Relaxed structures from a DFT study of interstitial Ag at the perfect screw dislocation in ZnS (F-43m)

They can include metastable forms and reference structures, such as a clean host or a free molecule. Learned potentials proposed many of the starting structures, and made any amorphous part.

The defect in the dipole's cell (AgS288Zn288, charge +1), relaxed in r2SCAN:
577
Lattice="20.1315 -18.6379 1.9058 19.5898 18.6379 -1.9058 0 0 15.2456" pbc="T T T"
S 13.95 11.971 -0.758
Zn 13.948 9.639 -0.736
Zn 27.161 9.784 -0.707
Zn 24.947 6.66 -0.566
S 18.363 8.895 -0.564
S 24.967 8.985 -0.569
S 22.765 5.846 -0.484
Zn 18.354 6.564 -0.514
Zn 20.553 9.697 -0.513
Zn 16.145 12.754 -0.532
Zn 22.746 12.834 -0.451
Zn 22.754 3.52 -0.356
S 20.556 12.027 -0.444
S 16.123 15.085 -0.365
S 22.716 15.161 -0.255
Zn 18.311 15.886 -0.24
S 35.051 -0.456 0.074
S 1.921 -0.39 0.103
Zn 37.255 0.348 0.114
Zn 4.092 0.43 0.18
Zn 25.139 -2.701 0.316
Zn 11.926 -2.742 0.4
S 8.486 -0.345 0.388
S 4.037 2.75 0.429
S 29.626 -3.46 0.568
Zn 6.226 3.534 0.611
Zn 32.75 3.467 0.681
S 6.221 5.861 0.665
Zn 29.634 -5.822 0.764
S 32.703 5.793 0.802
Zn 8.431 6.597 0.889
Zn 10.627 9.686 0.939
Zn 9.793 -5.749 1.13
S 10.659 2.676 1.07
S 30.458 2.873 1.104
S 12.85 5.772 1.122
Zn 28.242 6.696 1.135
Zn 10.647 0.351 1.16
S 15.058 8.865 1.185
S 28.268 9.011 1.179
S 7.585 -6.527 1.312
Zn 31.822 -2.927 1.266
Zn 12.867 3.436 1.279
S 26.058 5.892 1.336
Zn 15.054 6.535 1.274
Zn 17.251 9.657 1.332
Zn 23.854 9.747 1.348
S 9.812 -3.421 1.355
S 19.466 5.802 1.403
Zn 21.652 6.61 1.419
S 21.665 8.939 1.391
S 17.255 11.988 1.373
S 23.862 12.075 1.438
S 17.282 2.668 1.467
Zn 19.466 3.473 1.539
Zn 26.023 3.575 1.454
Zn 19.446 12.789 1.468
Zn 5.307 -2.657 1.606
S 15.13 -0.467 1.582
Zn 30.149 0.71 1.592
S 23.862 2.743 1.563
S 19.421 15.116 1.647
Zn 17.31 0.34 1.687
Zn 21.603 15.931 1.673
S 21.712 -0.4 1.806
S 28.19 -0.358 1.821
Zn 23.874 0.42 1.82
S 38.36 -0.431 1.99
Zn 0.816 0.388 2.022
S 19.653 -3.525 2.079
Zn 15.256 -2.77 2.083
Zn 21.833 -2.722 2.112
S 5.194 -0.354 2.067
Zn 33.994 0.335 2.092
S 31.848 -0.63 2.194
S 17.564 -15.968 2.344
Zn 19.762 -15.162 2.3
Zn 19.697 -5.851 2.297
S 13.085 -3.56 2.313
S 26.269 -3.466 2.265
Zn 7.359 0.452 2.296
S 19.739 -12.833 2.42
Zn 21.936 -12.036 2.435
S 21.931 -9.705 2.426
Zn 17.52 -8.974 2.447
S 17.508 -6.647 2.351
S 24.116 -6.584 2.372
Zn 28.463 -2.702 2.398
Zn 15.33 -12.082 2.53
Zn 24.128 -8.918 2.497
Zn 26.314 -5.81 2.486
S 33.833 2.641 2.529
S 7.34 2.767 2.527
S 15.319 -9.756 2.58
Zn 13.105 -5.87 2.555
S 28.553 -9.704 2.684
S 30.754 -6.611 2.708
Zn 31.602 6.607 2.747
S 9.539 5.806 2.824
Zn 10.895 -8.897 2.88
Zn 9.542 3.472 2.931
S 11.737 8.894 2.872
S 10.899 -6.569 2.991
S 29.364 5.931 3.02
Zn 11.745 6.56 3.001
Zn 32.984 -5.956 3.061
S 33 -3.636 3.146
Zn 29.287 3.642 3.051
Zn 13.954 9.612 3.082
Zn 27.159 9.787 3.108
S 13.968 11.934 3.067
Zn 6.467 -5.765 3.246
S 11.815 -0.524 3.217
S 13.97 2.642 3.218
S 16.163 5.763 3.199
Zn 24.945 6.662 3.249
S 18.361 8.895 3.245
S 24.965 8.987 3.244
Zn 16.165 3.432 3.348
S 22.763 5.847 3.329
Zn 18.353 6.564 3.297
Zn 20.552 9.698 3.297
Zn 16.153 12.742 3.282
Zn 8.604 -2.612 3.406
Zn 13.988 0.303 3.438
S 27.142 2.791 3.358
S 20.556 12.028 3.366
Zn 22.745 12.835 3.359
S 6.432 -3.434 3.469
Zn 35.171 -2.792 3.47
S 20.577 2.706 3.463
Zn 22.753 3.521 3.459
S 16.147 15.067 3.453
S 18.43 -0.432 3.626
S 22.718 15.162 3.554
Zn 18.323 15.884 3.572
Zn 20.605 0.38 3.688
Zn 27.09 0.482 3.698
S 24.966 -0.377 3.754
S 35.119 -0.483 3.912
S 1.923 -0.388 3.904
Zn 37.281 0.347 3.93
S 16.365 -3.553 4.009
S 22.951 -3.494 4.047
Zn 18.542 -2.749 3.963
Zn 4.094 0.431 3.986
Zn 25.134 -2.702 4.133
S 20.87 -15.927 4.191
Zn 23.059 -15.123 4.244
S 20.807 -6.617 4.215
Zn 11.926 -2.742 4.212
S 8.488 -0.345 4.198
S 4.038 2.75 4.239
Zn 16.457 -15.195 4.284
S 23.045 -12.794 4.343
Zn 18.631 -12.072 4.334
S 18.624 -9.742 4.349
Zn 20.82 -8.947 4.325
Zn 16.404 -5.874 4.254
Zn 22.997 -5.825 4.257
S 16.428 -12.866 4.417
S 25.241 -9.679 4.418
S 14.213 -6.654 4.449
S 27.438 -6.577 4.416
S 29.64 -3.455 4.353
Zn 6.226 3.535 4.421
Zn 25.243 -12.011 4.463
Zn 14.216 -8.975 4.501
Zn 32.738 3.458 4.504
S 6.222 5.861 4.476
Zn 27.447 -8.917 4.564
Zn 29.644 -5.805 4.573
S 32.701 5.789 4.617
Zn 8.431 6.598 4.7
Zn 10.628 9.69 4.748
S 12.003 -9.705 4.753
Zn 9.792 -5.748 4.942
S 10.659 2.675 4.881
S 30.459 2.834 4.889
S 12.85 5.768 4.935
Zn 31.848 -2.784 4.978
Zn 10.648 0.35 4.972
Zn 28.243 6.693 4.951
S 15.063 8.852 5.004
S 28.268 9.009 4.992
S 7.583 -6.525 5.126
Zn 12.867 3.433 5.091
S 26.058 5.892 5.148
Zn 15.056 6.525 5.089
Zn 17.254 9.651 5.146
S 9.811 -3.42 5.168
S 19.464 5.804 5.215
Zn 21.651 6.612 5.231
S 21.662 8.941 5.203
Zn 23.851 9.749 5.161
S 17.261 11.98 5.189
Zn 30.238 0.627 5.27
S 17.28 2.669 5.28
Zn 26.026 3.574 5.267
S 23.859 12.077 5.251
Zn 19.448 12.786 5.281
Zn 5.309 -2.656 5.417
S 15.129 -0.467 5.395
S 23.863 2.744 5.376
Zn 19.465 3.475 5.351
Zn 17.309 0.341 5.499
S 19.43 15.113 5.461
Zn 21.609 15.931 5.485
S 21.713 -0.4 5.621
S 28.224 -0.352 5.61
Zn 23.876 0.42 5.638
S 31.901 -0.658 5.813
S 38.392 -0.433 5.799
Zn 0.837 0.391 5.832
S 19.653 -3.525 5.891
Zn 15.255 -2.77 5.896
Zn 21.833 -2.722 5.926
S 5.197 -0.352 5.875
Zn 33.965 0.295 5.853
Zn 19.761 -15.161 6.114
Zn 19.697 -5.851 6.109
S 13.084 -3.56 6.125
S 26.28 -3.463 6.071
Zn 7.362 0.454 6.106
S 17.568 -15.969 6.159
S 19.74 -12.832 6.232
Zn 21.936 -12.035 6.247
S 21.932 -9.704 6.237
S 17.508 -6.648 6.163
S 24.12 -6.582 6.182
Zn 28.481 -2.693 6.18
Zn 15.327 -12.086 6.345
Zn 17.519 -8.976 6.259
Zn 24.129 -8.916 6.307
Zn 26.318 -5.806 6.293
S 33.832 2.623 6.34
S 7.341 2.768 6.338
S 15.319 -9.759 6.392
Zn 13.105 -5.871 6.367
S 28.554 -9.704 6.494
S 30.759 -6.612 6.514
S 9.539 5.808 6.635
Zn 31.601 6.603 6.559
Zn 10.895 -8.898 6.692
Zn 9.544 3.474 6.742
S 11.737 8.896 6.683
S 10.899 -6.57 6.803
Zn 29.306 3.61 6.838
S 29.369 5.91 6.824
Zn 11.745 6.562 6.812
Zn 32.988 -5.942 6.861
S 33.014 -3.639 6.899
Zn 13.954 9.613 6.893
Zn 27.159 9.785 6.92
S 13.969 11.933 6.872
S 11.814 -0.523 7.029
S 13.97 2.642 7.031
S 16.162 5.763 7.017
Zn 6.465 -5.763 7.059
S 22.763 5.847 7.141
Zn 18.353 6.564 7.111
Zn 24.945 6.661 7.061
S 18.361 8.894 7.062
S 24.965 8.986 7.055
Zn 20.551 9.699 7.111
Zn 16.152 12.743 7.091
Zn 8.601 -2.611 7.22
S 27.151 2.786 7.166
Zn 16.164 3.432 7.162
S 20.554 12.029 7.183
Zn 22.743 12.836 7.174
S 6.429 -3.432 7.283
Zn 35.161 -2.793 7.271
Zn 13.987 0.303 7.25
S 20.578 2.707 7.275
Zn 22.754 3.521 7.271
S 16.153 15.067 7.257
S 18.431 -0.431 7.438
S 22.714 15.164 7.373
Zn 18.327 15.884 7.381
Zn 20.605 0.38 7.501
Zn 27.121 0.475 7.488
S 24.988 -0.375 7.563
S 35.142 -0.48 7.684
S 1.939 -0.387 7.714
Zn 37.294 0.346 7.725
S 16.366 -3.554 7.82
Zn 18.543 -2.749 7.775
Zn 4.106 0.434 7.798
S 22.959 -3.492 7.858
Zn 25.145 -2.701 7.938
S 20.876 -15.925 8.002
S 20.809 -6.616 8.026
Zn 11.925 -2.742 8.024
S 8.485 -0.344 8.012
S 4.043 2.753 8.05
Zn 16.445 -15.205 8.097
Zn 23.063 -15.12 8.055
Zn 18.629 -12.073 8.146
Zn 20.82 -8.946 8.136
Zn 16.403 -5.874 8.065
Zn 23 -5.823 8.067
S 29.644 -3.456 8.148
S 16.428 -12.87 8.229
S 23.047 -12.792 8.155
S 18.625 -9.742 8.161
S 25.243 -9.677 8.229
S 27.441 -6.575 8.225
Zn 6.231 3.538 8.233
Zn 25.245 -12.009 8.274
Zn 14.216 -8.977 8.312
S 14.213 -6.655 8.261
Zn 32.745 3.451 8.301
S 6.224 5.864 8.287
Zn 27.448 -8.915 8.373
Zn 29.647 -5.801 8.373
S 32.703 5.786 8.428
Zn 8.433 6.601 8.511
S 12.002 -9.708 8.565
Zn 10.628 9.695 8.557
Zn 31.868 -2.783 8.699
S 10.659 2.677 8.693
S 30.465 2.836 8.703
S 12.85 5.772 8.747
Zn 9.792 -5.749 8.753
Zn 10.646 0.351 8.784
Zn 28.249 6.683 8.753
S 15.058 8.863 8.822
S 28.27 9.001 8.8
S 7.583 -6.526 8.937
Zn 12.867 3.436 8.903
Zn 15.054 6.534 8.903
S 9.81 -3.421 8.979
Zn 30.266 0.618 9.029
S 19.465 5.803 9.028
S 26.061 5.888 8.957
Zn 21.651 6.611 9.043
S 21.663 8.94 9.015
Zn 17.251 9.656 8.96
Zn 23.852 9.748 8.972
S 17.254 11.986 9.006
S 17.281 2.669 9.092
Zn 26.033 3.569 9.071
S 23.86 12.077 9.063
Zn 19.442 12.789 9.096
Zn 5.305 -2.655 9.232
S 15.128 -0.467 9.206
S 23.868 2.743 9.186
Zn 19.465 3.475 9.163
Zn 17.308 0.341 9.311
S 19.417 15.117 9.282
Zn 21.598 15.932 9.302
S 21.721 -0.399 9.431
S 28.248 -0.347 9.421
Zn 23.885 0.419 9.441
S 31.95 -0.661 9.494
S 38.412 -0.431 9.596
Zn 34.002 0.299 9.606
Zn 0.854 0.395 9.638
S 19.656 -3.524 9.702
Zn 15.255 -2.77 9.707
Zn 21.837 -2.721 9.735
S 5.193 -0.351 9.694
Zn 19.764 -15.159 9.923
Zn 19.698 -5.85 9.919
S 13.084 -3.56 9.936
S 26.291 -3.461 9.882
Zn 7.359 0.454 9.921
S 17.574 -15.969 9.969
S 19.742 -12.83 10.043
S 21.933 -9.702 10.048
S 17.51 -6.647 9.974
S 24.122 -6.58 9.992
Zn 28.492 -2.685 9.97
Zn 21.938 -12.033 10.058
Zn 17.519 -8.975 10.069
Zn 24.131 -8.914 10.118
Zn 26.321 -5.804 10.099
S 33.837 2.62 10.147
Zn 15.327 -12.087 10.153
S 15.319 -9.759 10.203
Zn 13.104 -5.871 10.177
S 7.342 2.77 10.151
S 28.555 -9.701 10.304
S 30.758 -6.606 10.323
S 9.54 5.811 10.447
Zn 31.602 6.606 10.364
Zn 10.894 -8.899 10.502
S 11.736 8.904 10.495
S 10.899 -6.571 10.613
Zn 9.544 3.476 10.553
Zn 29.309 3.611 10.643
S 29.37 5.911 10.635
Zn 11.745 6.568 10.623
Zn 32.99 -5.94 10.658
S 33.017 -3.637 10.681
Zn 13.948 9.634 10.709
Zn 27.162 9.782 10.727
S 13.952 11.962 10.695
S 11.813 -0.523 10.84
S 13.97 2.644 10.842
S 16.163 5.765 10.827
Zn 6.466 -5.764 10.87
Zn 18.353 6.565 10.922
Zn 24.948 6.659 10.869
S 18.362 8.895 10.873
S 24.967 8.984 10.865
Zn 20.552 9.698 10.922
Zn 16.144 12.748 10.908
Zn 8.602 -2.611 11.031
S 27.155 2.786 10.979
Zn 16.164 3.433 10.973
S 22.765 5.846 10.951
S 20.555 12.028 10.993
Zn 22.744 12.835 10.984
S 6.43 -3.433 11.095
Zn 35.165 -2.806 11.068
Zn 13.986 0.304 11.062
S 20.579 2.706 11.085
Zn 22.756 3.52 11.079
S 16.122 15.078 11.083
S 18.432 -0.431 11.248
S 22.714 15.162 11.182
Zn 18.306 15.886 11.2
Zn 20.607 0.38 11.308
Zn 27.121 0.476 11.282
S 24.992 -0.376 11.373
S 35.192 -0.476 11.45
S 1.923 -0.386 11.539
Zn 37.34 0.356 11.519
S 16.366 -3.553 11.631
Zn 18.543 -2.749 11.585
Zn 4.094 0.432 11.616
S 22.962 -3.491 11.669
Zn 25.149 -2.702 11.746
S 20.882 -15.922 11.811
S 20.81 -6.614 11.838
Zn 11.925 -2.742 11.835
S 8.486 -0.344 11.824
Zn 16.449 -15.203 11.902
Zn 23.069 -15.117 11.866
Zn 20.821 -8.945 11.947
Zn 16.404 -5.874 11.876
Zn 23.001 -5.823 11.877
S 4.04 2.752 11.863
S 16.43 -12.869 12.039
S 23.05 -12.789 11.965
Zn 18.63 -12.071 11.955
S 18.625 -9.741 11.972
S 25.244 -9.676 12.04
S 27.438 -6.574 12.037
S 29.637 -3.454 11.971
Zn 6.229 3.537 12.045
Zn 25.247 -12.008 12.085
Zn 14.216 -8.975 12.121
S 14.213 -6.653 12.071
Zn 32.748 3.464 12.095
S 6.224 5.864 12.099
Zn 27.449 -8.916 12.184
Zn 29.642 -5.808 12.183
S 32.702 5.793 12.237
Zn 8.433 6.602 12.323
S 12.002 -9.706 12.375
Zn 10.629 9.699 12.37
Zn 31.859 -2.856 12.493
S 10.659 2.677 12.504
S 30.457 2.875 12.54
Zn 9.792 -5.749 12.564
Zn 10.646 0.352 12.595
S 12.85 5.774 12.557
Zn 28.249 6.685 12.562
S 15.059 8.866 12.628
S 28.27 9.003 12.611
S 7.585 -6.529 12.747
S 32.013 -0.53 12.739
Zn 12.867 3.437 12.714
Zn 15.054 6.536 12.713
S 9.811 -3.421 12.79
S 19.467 5.803 12.838
S 26.062 5.888 12.768
S 21.665 8.939 12.825
Zn 17.253 9.657 12.77
Zn 23.854 9.747 12.782
S 17.254 11.988 12.815
Zn 30.161 0.68 12.879
S 17.281 2.668 12.902
Zn 26.03 3.571 12.88
Zn 21.653 6.61 12.853
S 23.862 12.075 12.873
Zn 19.445 12.788 12.905
Zn 5.305 -2.656 13.043
S 15.129 -0.467 13.017
S 23.867 2.743 12.995
Zn 19.465 3.474 12.973
Zn 17.309 0.341 13.121
S 19.417 15.116 13.088
Zn 21.599 15.93 13.111
S 21.719 -0.399 13.239
Zn 23.882 0.42 13.249
S 28.219 -0.363 13.256
Zn 34.124 0.379 13.342
S 38.368 -0.43 13.438
S 19.656 -3.524 13.512
Zn 15.255 -2.77 13.517
Zn 21.836 -2.722 13.544
S 5.192 -0.353 13.505
Zn 0.822 0.389 13.465
Zn 19.772 -15.154 13.732
Zn 19.698 -5.85 13.73
S 13.084 -3.559 13.747
S 26.285 -3.465 13.7
Zn 7.358 0.454 13.732
S 17.581 -15.964 13.776
S 17.51 -6.646 13.785
S 24.12 -6.581 13.805
Zn 28.483 -2.708 13.803
S 19.744 -12.827 13.853
Zn 21.941 -12.032 13.869
S 21.933 -9.701 13.86
Zn 17.52 -8.973 13.88
Zn 24.131 -8.916 13.93
Zn 26.318 -5.81 13.914
S 33.844 2.645 13.947
Zn 15.328 -12.082 13.96
S 15.319 -9.756 14.014
Zn 13.105 -5.87 13.988
S 7.341 2.769 13.962
S 28.556 -9.698 14.117
S 30.751 -6.595 14.139
Zn 31.601 6.609 14.176
Zn 10.895 -8.898 14.313
S 9.54 5.811 14.258
S 11.736 8.904 14.305
S 10.899 -6.57 14.425
Zn 9.543 3.476 14.365
Zn 11.746 6.567 14.434
Zn 32.967 -5.893 14.475
S 32.939 -3.549 14.541
Zn 29.29 3.634 14.477
S 29.365 5.927 14.454
S 16.163 5.764 14.636
Zn 6.467 -5.765 14.68
S 11.815 -0.523 14.651
S 13.97 2.643 14.652
Zn 8.603 -2.612 14.841
S 27.146 2.79 14.793
Zn 16.165 3.433 14.783
S 6.431 -3.434 14.904
Zn 35.139 -2.787 14.891
Zn 13.987 0.304 14.873
S 20.578 2.706 14.896
Ag 31.862 -0.524 15.075
S 18.431 -0.432 15.058
Zn 20.605 0.379 15.118
Zn 27.1 0.485 15.118
S 24.976 -0.377 15.185
S 16.366 -3.553 15.442
Zn 18.543 -2.749 15.396
S 22.955 -3.493 15.48
S 20.874 -15.926 15.625
S 20.809 -6.615 15.649
Zn 16.468 -15.184 15.708
Zn 23.063 -15.121 15.678
Zn 16.404 -5.874 15.687
Zn 22.999 -5.824 15.691
S 16.432 -12.858 15.849
S 23.047 -12.793 15.777
Zn 18.636 -12.067 15.767
S 18.626 -9.738 15.783
Zn 20.822 -8.945 15.759
Zn 25.244 -12.011 15.897
S 25.241 -9.679 15.852
Zn 14.216 -8.974 15.933
S 14.213 -6.653 15.883
S 27.432 -6.579 15.853
Zn 27.446 -8.921 15.998
S 12.003 -9.704 16.187
